Calculated properties

[transition-state theory on r2SCAN+rVV10] clean (110) surface of molybdenum, MoOF4 adsorbed on a full inhibitor layer of (dimethylamino)trimethylsilane (bound by SiMe3(NMe2) → SiC5H14N* + ½ H2; 2.0 per nm²), cell footprint 1.54 nm² (remark: not checked against measurements; the inhibitors move aside, over an unknown barrier; with estimated vibrations): activation energy of non-dissociative desorption at 400 °C (Arrhenius) = 3.67 eV, log10(A_des / s⁻¹) for molecular desorption at 400 °C = 17.2, log10(k_des/s⁻¹) for molecular desorption at 250 °C = -18.2, log10(k_des/s⁻¹) for molecular desorption at 400 °C = -10.3, log10(k_des/s⁻¹) for molecular desorption at 550 °C = -5.3
[r2SCAN+rVV10] polar orthorhombic (Pca21) Hf0.5Zr0.5O2 with Sc on 6.25% of the cation sites and compensating vacancies on 1.56% of the O sites, (111) layer biaxially strained by 0%, one Hf15Zr15Sc2O63 quasirandom cell, no configurational averaging: mass density ρ = 7.964 g/cm^3, effective polar phonon wavenumber = 308 cm^-1
[HSE06 on r2SCAN geometries] a-In–Ga–Zn–O with cation ratio In:Ga:Zn = 1:1:4, O atom (bonded to 2 Ga and 1 Zn; 2.77 Å from the defect) at interstitial H (charge -1; as a hydroxyl; nearest metals Ga at 2.4 Å, Zn at 2.5 Å, Zn at 2.6 Å, Ga at 2.8 Å and Ga at 3.0 Å) (remark: such values missed their lab check; a learned potential made the glass; it may ionize in a larger cell; metals trap two of the electrons, and in HSE06 such forms are almost never as stable as charge +1): nuclear quadrupole coupling constant C_Q of ¹⁷O = 5.38 MHz
[transition-state theory on optB88-vdW//r2SCAN+rVV10] a-Si3N4 slab terminated by NH2 (4.3 nm⁻²) and NH (4.3 nm⁻²), reaction [C4H11N]* + MoO2Cl2 → [C4H11N]·MoO2Cl2 at a full inhibitor layer of butylamine (bound by BuNH2 → C4H11N*; 1.7 per nm²), A = 1.16 nm², P = 10 Pa (remark: not checked against measurements; its edge-sharing tetrahedra may be unusually reactive; one patch of a glass that a learned potential made; the slab has a lower form; with estimated vibrations): E_a for desorption of the gaseous product (Arrhenius, 400 °C) = 1.32 eV, decadic logarithm of the rate constant for release of the gaseous product from the surface in s⁻¹ at 400 °C = 8.8
[HSE06 on r2SCAN geometries] a-In–Ga–Zn–O with cation ratio In:Ga:Zn = 1:1:2, O atom (bonded to 1 In and 2 Ga at 1.80 to 2.09 Å), quenched structure 2, no defects (remark: such values missed their lab check; a learned potential made the glass): nuclear quadrupole coupling constant C_Q of ¹⁷O = 4.07 MHz
[ωB97M-V//ωB97X-D3(BJ)] gas-phase insertion Si(CH3)3(N(CH3)2) + SiH2 → CH3N(CH3)Si(CH3)2SiH2CH3: ΔH of reaction at 298 K = -203.7 kJ mol⁻¹, Gibbs free energy of reaction at 100 °C and 1 bar = -146.4 kJ mol⁻¹, Gibbs free energy of reaction at 200 °C and 1 bar = -130.4 kJ mol⁻¹, Gibbs free energy of reaction at 300 °C and 1 bar = -114.4 kJ mol⁻¹, Gibbs free energy of reaction at 400 °C and 1 bar = -98.4 kJ mol⁻¹
[r2SCAN] Ag (space group No. 225), substitutional zinc atom, supercell, N_sites = 108: Zn Bader charge = 0.33 e, closest Zn-Ag contact = 2.87 Å, off-center displacement of Zn = 0.00 Å, CN(Zn) = 12, relaxation volume = -4.0 Å^3, isotropic elastic dipole P_iso = -2.6 eV
[rev-vdW-DF2//r2SCAN+rVV10] PCl3 on an unpassivated Si(100) wafer surface, p(2×2) with buckled dimers, adsorbed without dissociation, 0.85/nm² (remark: the same calculation in r2SCAN+rVV10 missed its lab check; at best metastable, as a reacted form is lower in r2SCAN+rVV10): E_ad (negative values indicate attraction to the surface) = -0.92 eV